DFT results

Zn3SeTe2 (P3m1), neutral O interstitial, 36-atom cell, from the pure elements | r2SCAN (remark: doubtful: it includes the strain energy of another functional's geometry) | formation energy -0.20 eV
Pb5 S4 Te1 (I4/m), neutral vacancy on the lead sublattice (next to 4 S and 2 Te), 30-atom cell, μi = μi(pure element) | r2SCAN+rVV10 (remark: doubtful: it includes the strain energy of another functional's geometry) | formation energy 1.98 eV
Ge1 N4 Si2 (P21/m), neutral native nitrogen interstitial, 28-atom cell, μi = μi(pure element) | PBEsol | formation energy 4.80 eV
B6 P1 (R-3m), neutral oxygen interstitial, supercell size: 28 atoms, chemical potential limit: P-rich | PBEsol (remark: doubtful: it includes the strain energy of another functional's geometry) | formation energy -0.95 eV